{"compound": "Al2AsP", "space_group": "P-4m2", "method": "DFT (r2SCAN)", "energy of mixing from AlP and AlAs in the F-43m structure [meV/atom]": 6.964}